Computed values

## VIrSn [F-43m, cubic]
r2SCAN results
largest squared electromechanical coupling factor for thickness-shear vibration: 15.4 %
maximum effective transverse piezoelectric coefficient e31,f: 2.62 C/m2
largest energy harvesting figure of merit e31,f²/ε: 16.4 GPa

## Mg2CdZn2Te5 [I-4m2, tetragonal]
r²SCAN+rVV10 and r²SCAN results
largest squared electromechanical coupling factor for thickness-shear vibration: 0.4 %
maximum effective transverse piezoelectric coefficient e31,f: 0.08 C/m2
largest energy harvesting figure of merit e31,f²/ε: 0.1 GPa

## SrZnSnSe4 [Ama2]
r²SCAN+rVV10 and r²SCAN results
largest squared electromechanical coupling factor for thickness-shear vibration: 0.7 %
maximum effective transverse piezoelectric coefficient e31,f: 0.13 C/m2
largest energy harvesting figure of merit e31,f²/ε: 0.16 GPa

## AlSiP [P3m1, trigonal]
r2SCAN results
largest squared electromechanical coupling factor for thickness-shear vibration: 0.0 %
maximum effective transverse piezoelectric coefficient e31,f: 0.03 C/m2
largest energy harvesting figure of merit e31,f²/ε: 0.01 GPa

## CuSi2P3 [Cc, monoclinic]
r2SCAN results
largest squared electromechanical coupling factor for thickness-shear vibration: 0.4 %
maximum effective transverse piezoelectric coefficient e31,f: 0.24 C/m2
largest energy harvesting figure of merit e31,f²/ε: 0.5 GPa

## GdY3O6 [C2, monoclinic]
r²SCAN and HSE06 results
largest squared electromechanical coupling factor for thickness-shear vibration: 0.0 %
maximum effective transverse piezoelectric coefficient e31,f: 0.01 C/m2
largest energy harvesting figure of merit e31,f²/ε: 0 GPa

## La3ZnAlS7 [P6_3, hexagonal]
r2SCAN results
largest squared electromechanical coupling factor for thickness-shear vibration: 15.6 %
maximum effective transverse piezoelectric coefficient e31,f: 1.16 C/m2
largest energy harvesting figure of merit e31,f²/ε: 7.9 GPa

## Sr3Mo2N6 [Imm2, orthorhombic]
r2SCAN results
largest squared electromechanical coupling factor for thickness-shear vibration: 43.2 %
maximum effective transverse piezoelectric coefficient e31,f: 3.45 C/m2
largest energy harvesting figure of merit e31,f²/ε: 51.6 GPa

## InSbSe [Pm, monoclinic]
r²SCAN+rVV10 and r²SCAN results
largest squared electromechanical coupling factor for thickness-shear vibration: 1.4 %
maximum effective transverse piezoelectric coefficient e31,f: 0.10 C/m2
largest energy harvesting figure of merit e31,f²/ε: 0.1 GPa

## BaAg2SiSe2S2 [C2, monoclinic]
r²SCAN+rVV10 and r²SCAN results
largest squared electromechanical coupling factor for thickness-shear vibration: 0.6 %
maximum effective transverse piezoelectric coefficient e31,f: 0.22 C/m2
largest energy harvesting figure of merit e31,f²/ε: 0.41 GPa

## 10H-ZnS [P63mc]
r2SCAN results
largest squared electromechanical coupling factor for thickness-shear vibration: 0.4 %
maximum effective transverse piezoelectric coefficient e31,f: 0.14 C/m2
largest energy harvesting figure of merit e31,f²/ε: 0.3 GPa

## RhNbO4 [I4_1md, tetragonal]
r2SCAN results
largest squared electromechanical coupling factor for thickness-shear vibration: 4.0 %
maximum effective transverse piezoelectric coefficient e31,f: 1.71 C/m2
largest energy harvesting figure of merit e31,f²/ε: 8.3 GPa

## wurtzite GaAs [P6_3mc, hexagonal]
r2SCAN results
largest squared electromechanical coupling factor for thickness-shear vibration: 0.3 %
maximum effective transverse piezoelectric coefficient e31,f: 0.16 C/m2
largest energy harvesting figure of merit e31,f²/ε: 0.2 GPa

## CaAgScF6 [P4_2nm, tetragonal]
r2SCAN results
largest squared electromechanical coupling factor for thickness-shear vibration: 0.2 %
maximum effective transverse piezoelectric coefficient e31,f: 0.08 C/m2
largest energy harvesting figure of merit e31,f²/ε: 0.12 GPa

## SrRuTaO6 [P312, trigonal]
r²SCAN and HSE06 results
largest squared electromechanical coupling factor for thickness-shear vibration: 1.6 %
maximum effective transverse piezoelectric coefficient e31,f: 0.62 C/m2
largest energy harvesting figure of merit e31,f²/ε: 1.8 GPa

## Sr3LaP3 [P2_13, cubic]
r²SCAN+rVV10 and r²SCAN results
largest squared electromechanical coupling factor for thickness-shear vibration: 1.6 %
maximum effective transverse piezoelectric coefficient e31,f: 0.36 C/m2
largest energy harvesting figure of merit e31,f²/ε: 0.62 GPa